DFT results

ordered Sb2Se1.5Te1.5, Cl_Te (site 3 of 3) in a sheet, 1 out of 6 | PBEsol+D3 (remark: doubtful: it includes the strain energy of another functional's geometry) | ΔE_sub: -0.35 eV
MnB2MoO6 (R-3), Ta substituting for Mo, 1 in 4 | PBEsol | ΔE_sub: -3.13 eV
Li4PtPdGa2 (R3m), Si_Ga (next to 4 Li, 1 Pd and 3 Pt), 1 out of 8 | PBE | ΔE_sub: -0.15 eV
MgCdZnO3 (P3m1), N_O (site 5 of 6), 1 out of 18 | SevenNet-0 (machine-learned potential) | ΔE_sub: 4.49 eV
Pb3S2Te (P-3m1), Cl_Te, 1 out of 4 | PBE | ΔE_sub: -0.61 eV
MgSiTe3 (R3m), Al_Si, 1 out of 7 | LDA (remark: doubtful: it includes the strain energy of another functional's geometry) | ΔE_sub: -1.14 eV
NaI (I4/mmm), Hg substituting for Na, under -1.2% of biaxial strain in the (001) plane, 1 in 16 | PBEsol | ΔE_sub: 2.87 eV
C, N substituting for C in a sheet, 1 in 32 | RPBE (remark: doubtful: it includes the strain energy of another functional's geometry) | ΔE_sub: 1.11 eV
epsilon-HfH2 (I4/mmm), Sn_Hf, 1 out of 16 | LDA (remark: doubtful: it includes the strain energy of another functional's geometry) | ΔE_sub: 4.33 eV
ordered Ge0.625Si0.375 (Pmm2), As_Ge (next to 4 Ge), 1 out of 20 | r²SCAN | ΔE_sub: 0.72 eV
LaCu2Si2 (I4/mmm), As substituting for Si, 1 in 10 | PBE | ΔE_sub: -0.34 eV
Mg2Zr3O8 (P6_3mc), Ta_Zr, 1 out of 6 | PBE | ΔE_sub: 2.70 eV
Te2S (C2), Sb substituting for Te, 1 in 16 | PBE+D3(BJ) (remark: doubtful: it includes the strain energy of another functional's geometry) | ΔE_sub: -0.04 eV
PdNiGeSi (Pm), Bi_Ge (next to 2 Ge, 2 Ni and 4 Pd), 1 out of 8 | revPBE (remark: doubtful: it includes the strain energy of another functional's geometry) | ΔE_sub: 1.35 eV
Zr3Ti2Si3 (P63/mcm), Hf substituting for Ti, 1 in 8 | PBEsol | ΔE_sub: 0.26 eV
ordered In0.2Ga0.4Al0.4As (Cm), Si_Ga (site 1 of 2), 1 out of 6 | PBEsol (remark: doubtful) | ΔE_sub: 1.21 eV
ordered In0.5Al0.5N (P3m1), Sn_In (site 3 of 3), 1 out of 9 | PBEsol | ΔE_sub: 0.84 eV
Sb2SeSTe (P2/m), Al_Sb (next to 2 S, 1 Se and 3 Te), 1 out of 16 | MACE-MPA-0+D3(BJ) (machine-learned potential) | ΔE_sub: -0.96 eV
ordered W0.5Mo0.5Te2 (P2_1/m), Bi_Te (site 3 of 4), 1 out of 16 | PBE+D3(BJ) | ΔE_sub: 0.96 eV
TiPtSe2Te2, Cl_Te (next to 3 Ti) in a sheet, 1 out of 8 | PBEsol | ΔE_sub: -0.94 eV
InGa5N6 (P3m1), Si_Ga (site 1 of 5), 1 out of 15 | MACE-MPA-0+D3(BJ) (machine-learned potential) | ΔE_sub: -0.88 eV
CaCuP (P63/mmc), S substituting for P, 1 in 8 | r²SCAN | ΔE_sub: 0.02 eV
w-BN (P6_3mc), Si_N, doped at 1 in 18, biaxially strained by -0.75% in the (0001) plane | SCAN (remark: doubtful: it includes the strain energy of another functional's geometry) | ΔE_sub: 12.47 eV
SnSi5Ge5C (Pm), In_Si (site 1 of 5), 1 out of 10 | PET-OMAD-S (machine-learned potential) | ΔE_sub: -0.61 eV
ordered In0.4Ga0.2Al0.4N (R3m), Pb_In (site 2 of 2), 1 out of 6 | PBE (remark: doubtful: it includes the strain energy of another functional's geometry) | ΔE_sub: 2.48 eV
Nb2CN (P-6m2), Cl_C, 1 out of 12 | r²SCAN | ΔE_sub: 0.35 eV
Si6C5Ge (P1), Bi_Ge, 1 out of 4 | PBEsol | ΔE_sub: 3.15 eV
Zr2As3Se (P4mm), Br substituting for Se, 1 in 4 | r²SCAN | ΔE_sub: 0.87 eV
ordered InSe0.5S0.5 (R3m), Te_S, 1 out of 7 | LDA (remark: doubtful: it includes the strain energy of another functional's geometry) | ΔE_sub: 0.77 eV
LaPtSb (F-43m), Cd substituting for Sb, 1 in 8 | PBEsol | ΔE_sub: 1.83 eV
ZrTiCoSi2 (I-4m2), Hf_Zr, 1 out of 5 | MACE-MPA-0 (machine-learned potential) | ΔE_sub: 0.32 eV
SiGe2N4 (I-42d), Ga_Ge, 1 out of 8 | r²SCAN | ΔE_sub: 0.65 eV